Os on Ru's site at the coherent twin boundary on (10-12) in Ru (P63/mmc) was studied in DFT-r2SCAN, where its Bader charge of Os (on the tighter site in the fault plane) equals -0.11 e, its distance from Os to its nearest atom (on the tighter site in the fault plane) equals 2.535 Å, its Bader charge of Os (far from the fault) equals -0.12 e, its distance from Os to its nearest atom (far from the fault) equals 2.638 Å and its relaxation volume (far from the fault) equals 0.5 Å³.
Within DFT-r2SCAN, Os_Cu at the ESF on the (111) plane in Cu (Fm-3m, cubic) is found to have a Bader charge of Os (on the site nearest the fault plane) of -0.41 e, a distance from Os to its nearest atom (on the site nearest the fault plane) of 2.552 Å, a Bader charge of Os (far from the fault) of -0.42 e, a distance from Os to its nearest atom (far from the fault) of 2.555 Å and a relaxation volume (far from the fault) of 3.6 Å³.
Within DFT-r2SCAN, Os substituting for Ir at the (111) coherent twin boundary in Ir (Fm-3m, cubic) is found to have a Bader charge of Os (on the site nearest the fault plane) of 0.32 e, a distance from Os to its nearest atom (on the site nearest the fault plane) of 2.704 Å, a Bader charge of Os (far from the fault) of 0.34 e, a distance from Os to its nearest atom (far from the fault) of 2.704 Å and a relaxation volume (far from the fault) of -0.2 Å³.